With PET-MAD-S 1.6+D3(BJ) (machine-learned potential), we obtain for ordered Mg0.2Zn0.8Se0.4Te0.6 [R3m] an incompressibility of 51 GPa.